Simulation summary

When Cu15Te8 (copper telluride) (P3m1, No. 156) is calculated with r²SCAN+rVV10, the net magnetic moment μ is 0.00 Bohr magnetons per atom.
When Ge(TeO3)2 (P21/c) is calculated with r2SCAN meta-GGA, the net magnetic moment μ is 0.00 Bohr magnetons per atom.
When MgZr2N (R-3m) is calculated with r2SCAN meta-GGA, the net magnetic moment μ is 0.00 Bohr magnetons per atom.
We ran r²SCAN+rVV10 on In2BiS (indium bismuth sulfide) (I4_1/amd, No. 141) and found that its net magnetic moment μ is 0.00 Bohr magnetons per atom.
When LiAg40Au15 (P1) is calculated with r2SCAN meta-GGA, the net magnetic moment μ is 0.00 Bohr magnetons per atom.
We ran DFT (PBEsol) on Sr2ZnS3 (Pnma) and found that its net magnetic moment μ is 0.00 Bohr magnetons per atom.
We ran r2SCAN meta-GGA on Sc5P4Se (I4/m) and found that its net magnetic moment μ is 0.00 Bohr magnetons per atom.
We ran r²SCAN+rVV10 on Zn3BeO4 (zinc beryllium oxide) (I-42m, No. 121) and found that its net magnetic moment μ is 0.00 Bohr magnetons per atom.
When YInS3 (P212121) is calculated with r2SCAN meta-GGA, the net magnetic moment μ is 0.00 Bohr magnetons per atom.
We ran r2SCAN meta-GGA on PdSi64 (P-43m) and found that its net magnetic moment μ is 0.00 Bohr magnetons per atom.
We ran r2SCAN meta-GGA on the Sr-In-Al compound Sr3In3Al2 (Cmcm, No. 63) and found that its net magnetic moment μ is 0.00 Bohr magnetons per atom.
When CaGaO2Cl (C2/m, No. 12) is calculated with r²SCAN+rVV10, the net magnetic moment μ is 0.00 Bohr magnetons per atom.
When Ga3Tc(NO2)4(NO3)16 (I-4) is calculated with r²SCAN+rVV10, the net magnetic moment μ is 0.00 Bohr magnetons per atom.
We ran r2SCAN meta-GGA on Al35ZrN36 (aluminum zirconium nitride) (P3m1, No. 156) (remark: the magnetic order is undecided) and found that its net magnetic moment μ is 0.01 Bohr magnetons per atom.
We ran DFT (PBEsol) on ScGe3 (scandium germanide) (Cmcm, No. 63) and found that its net magnetic moment μ is 0.00 Bohr magnetons per atom.
When SiS (Cmc21) is calculated with optB86b-vdW, the net magnetic moment μ is 0.00 Bohr magnetons per atom.
When cadmium metagermanate ilmenite (R-3, No. 148) is calculated with HSE06 hybrid DFT, the net magnetic moment μ is 0.00 Bohr magnetons per atom.
We ran r²SCAN+D4 on NiAs-type ZrTe (P63/mmc) and found that its net magnetic moment μ is 0.00 Bohr magnetons per atom.
We ran r2SCAN meta-GGA on LiMg24Ni7O32 (lithium magnesium nickel oxide) (P4/mmm, No. 123) and found that its net magnetic moment μ is 0.02 Bohr magnetons per atom.
We ran r²SCAN+rVV10 on CuGeON (Pmc21) and found that its net magnetic moment μ is 0.00 Bohr magnetons per atom.
When Sn7VO16 (tin vanadium oxide) (Immm, No. 71) is calculated with r²SCANh (remark: the magnetic order is undecided), the net magnetic moment μ is 0.04 Bohr magnetons per atom.
We ran r2SCAN meta-GGA on PdBe16Sn8Ge7As32 (P2, No. 3) and found that its net magnetic moment μ is 0.00 Bohr magnetons per atom.
We ran r2SCAN meta-GGA on Mg2Ga2O5 (magnesium gallium oxide) (Pbcm, No. 57) and found that its net magnetic moment μ is 0.00 Bohr magnetons per atom.
We ran r2SCAN meta-GGA on TiTa2N (titanium tantalum nitride) (P4/nmm, No. 129) and found that its net magnetic moment μ is 0.00 Bohr magnetons per atom.